Computed values

Compound  Symmetry  Case  Theory  Remark  Result
Ta2VO6  P42/mnm, No. 136  Ge dopant on an O site (Ge_O) (site 1 of 2), 1 in 24  PBEsol+DMFT  not the ground state  max. long-lived d moment (PM state) 2.978 Bohr magnetons; instantaneous d-shell moment (maximum over sites) 3.137 Bohr magnetons
CrFe2Pt9  P4/mmm, No. 123  -  PBEsol+DMFT  not the ground state  max. long-lived d moment (PM state) 3.636 Bohr magnetons; instantaneous d-shell moment (maximum over sites) 3.857 Bohr magnetons
MnFe4PdNi4  P4mm, No. 99  -  PBEsol+DMFT  -  max. long-lived d moment (PM state) 3.346 Bohr magnetons; instantaneous d-shell moment (maximum over sites) 3.544 Bohr magnetons
MnAuCuAl  F-43m  (110) surface, 8.6 Å film  PBEsol+DMFT  -  max. long-lived d moment (PM state) 3.847 Bohr magnetons; instantaneous d-shell moment (maximum over sites) 3.925 Bohr magnetons
BaNb4O6  Cmmm  -  PBEsol+DMFT  -  max. long-lived d moment (PM state) 0.126 Bohr magnetons; instantaneous d-shell moment (maximum over sites) 1.545 Bohr magnetons
ZrNi6Ge6  P-31m, No. 162  neutral Zr-on-Ge antisite defect (Zr_Ge) (site 1 of 3), 39-atom cell  PBEsol+DMFT  -  max. long-lived d moment (PM state) 0.074 Bohr magnetons; instantaneous d-shell moment (maximum over sites) 0.987 Bohr magnetons
MnCo4Ga3  R-3m, No. 166  neutral vacancy on the Mn sublattice (V_Mn), 32-atom cell  PBEsol+DMFT  -  max. long-lived d moment (PM state) 3.381 Bohr magnetons; instantaneous d-shell moment (maximum over sites) 3.574 Bohr magnetons
Pd6BiO8  Fm-3m, No. 225  neutral vacancy on the Pd sublattice (V_Pd), 30-atom cell  PBEsol+DMFT  -  max. long-lived d moment (PM state) 0.028 Bohr magnetons; instantaneous d-shell moment (maximum over sites) 0.896 Bohr magnetons
Y6MoSb2  P-62m, No. 189  (10-10) surface plane, 7.0 Å film  PBEsol+DMFT  -  max. long-lived d moment (PM state) 0.099 Bohr magnetons; instantaneous d-shell moment (maximum over sites) 1.819 Bohr magnetons; QP mass enhancement 1.024
WFe2Ni  I-4m2  (100) surface, 5.4 Å film  PBEsol+DMFT  -  max. long-lived d moment (PM state) 2.373 Bohr magnetons; instantaneous d-shell moment (maximum over sites) 2.658 Bohr magnetons
Ag3Mn3VSe8  R-3m, No. 166  neutral vacancy on the Se sublattice (v_Se) (6-fold site), 30-atom cell  PBEsol+DMFT  -  max. long-lived d moment (PM state) 4.155 Bohr magnetons; instantaneous d-shell moment (maximum over sites) 4.239 Bohr magnetons
B2 CoFe  -  -  PBEsol+DMFT  -  max. long-lived d moment (PM state) 2.319 Bohr magnetons; instantaneous d-shell moment (maximum over sites) 2.621 Bohr magnetons